{"formula": "K2CoCl4", "sg": "P2_1/c", "xc": "r2SCAN+U+rVV10", "net magnetic moment μ [μB/atom]": 0.00}
{"formula": "MgAg2Zn", "sg": "Fm-3m", "xc": "DFT-r2SCAN", "Ag–Zn nearest-neighbor distance [Å]": 2.78, "Mg–Ag nearest-neighbor distance [Å]": 2.78}
{"formula": "La6RuIr", "sg": "R-3", "xc": "DFT-r2SCAN", "mean atoms-in-molecules (AIM) charge on La [e]": 0.74, "mean atoms-in-molecules (AIM) charge on Ru [e]": -2.14, "mean atoms-in-molecules (AIM) charge on Ir [e]": -2.29}
{"formula": "La8PdIn2", "sg": "Immm", "xc": "DFT-r2SCAN", "interband ε_2 at 3 eV": 10, "interband ε_2 at 5 eV": 5.3}
{"formula": "TlAgMoCl6", "sg": "P21", "xc": "r2SCAN+U+rVV10", "magnetic moment at the Ag site [μB]": -0.29, "magnetic moment at the Mo site [μB]": 1.97}
{"formula": "ZnGaAlS4", "sg": "I-4", "xc": "DFT-r2SCAN", "number of electrons in occupied 3d states per Zn atom": 10, "VBM-referenced center of mass of the occupied Zn 3d partial DOS [eV]": -5.88, "number of electrons in occupied 4s states per Ga atom": 0.9, "VBM-referenced center of mass of the occupied Ga 4s partial DOS [eV]": -7.37, "number of electrons in occupied 4p states per Ga atom": 1.7, "number of electrons in occupied 3p states per Al atom": 1.6}
{"formula": "ordered CaW0.5Mo0.5O3", "sg": "P2_1/c", "xc": "r2SCAN+U", "W–O nearest-neighbor distance [Å]": 1.93, "Mo–O nearest-neighbor distance [Å]": 2.11, "Ca–O nearest-neighbor distance [Å]": 2.30}
{"formula": "Y3MgAg2", "sg": "P4/mmm", "xc": "DFT-r2SCAN", "spectral width of the indefinite-permittivity range [eV]": 0.00, "average interband ε₂ between 800 and 2500 nm": 30}